* CoTeBr [R3m]: r²SCAN+rVV10 conduction-band density-of-states effective mass 2.8 m_e, effective density of states in the conduction band at 300 K 1.2e+20 cm⁻³, energy separation to the next conduction band 0.71 eV, hole effective mass 3.1 m_e, mdh* 13 m_e, effective density of states in the valence band at 300 K 1.2e+21 cm⁻³
* MnAu8Ga2 [P-1]: r2SCAN meta-GGA μ_0M_s 0.28 T, spin polarization P at the Fermi energy -6 %
* Sc₈C₃OSe₄ [R3̄m]: r2SCAN meta-GGA nearest-neighbour bond length d(Sc–C) 2.33 Å, nearest-neighbour bond length d(Sc–O) 2.39 Å, nearest-neighbour bond length d(Sc–Se) 2.69 Å
* Au₁₁PdCa [C2/m]: r2SCAN meta-GGA electric field gradient Vzz at Ca 0.91 ×10²¹ V/m², electric field gradient asymmetry η at the calcium nucleus 0.66, absolute value of the nuclear quadrupole coupling constant of calcium 0.893 MHz, highest Ca NQR frequency 0.183 MHz, electric field gradient Vzz at Pd 4.62 ×10²¹ V/m², electric field gradient asymmetry η at the palladium nucleus 0.96
* AuRu₃Sc₄ [P4/mmm]: r2SCAN meta-GGA plasma energy ħω_p 4.37 eV, vF,rms 5.67 ×10⁵ m/s, product of resistivity and mean free path 15.7 ×10⁻¹⁶ Ω m², ωp,min 4.20 eV, largest principal value of ωp 4.69 eV, electrical resistivity times electron mean free path (ρ·λ) for transport along the best axis 14.2 ×10⁻¹⁶ Ω m²
* Y₃GeTe₂ [C2/c]: HSE06 hybrid DFT calculated electronic band gap Eg with SOC included 0.00 eV
* K2WBr6 [I4/m]: HSE06 hybrid DFT calculated minimum vertical gap between the valence and conduction bands 1.28 eV
* Cr₂CuSrO₈ [P1̄]: r²SCAN+SOC orbital moment per Cu atom for M ∥ [0.25 1 0.56] 0.030 μB, orbital moment per Cu atom for M ∥ [1 0.56 −0.83] 0.032 μB
* ZnCo(HPO3)2·5H2O [P-1]: r²SCAN+U depth of the opposite-spin VBM below the overall VBM 0.46 eV, spin splitting between the conduction band edges 0.96 eV
* Pd₂₀Mg₃Si₆ [Fm3̄m]: r2SCAN meta-GGA volume per atom 15.1 A^3/atom
* Au₉AgCr₂ [P4/mmm]: r2SCAN meta-GGA μ_0M_s 0.51 T, spin polarization P at the Fermi energy -24 %
* Al₆Fe₅Cr [Cmmm]: r2SCAN meta-GGA volume scaling exponent of the magnetic moment 1.32, modulus of hydrostatic compression 121 GPa
* BaSrCu2 [P63mc]: r²SCAN+rVV10 average Bader charge of Ba 0.87 e, average Bader charge of Sr 0.80 e, average Bader charge of Cu -0.83 e
* HfGaSi [Cmcm]: r2SCAN meta-GGA Bader volume averaged over Hf sites 14.2 Å^3, Bader volume averaged over Ga sites 17.7 Å^3, Bader volume averaged over Si sites 18.7 Å^3
* Rh₃Mg₃Ge [R3̄m]: r2SCAN meta-GGA volume-normalised absorption cross-section of a small spherical particle in water over 400–700 nm 18 μm²/μm³, volume-normalised absorption cross-section of a small spherical particle in water over 700–1350 nm 4.5 μm²/μm³
* RuVCl6 [P31m]: r²SCAN+U+rVV10 heat of formation -1.11 eV per atom